When Co4AlGe3 [R3] is calculated with MACE-MPA-0 (machine-learned potential), the incompressibility is 172 GPa.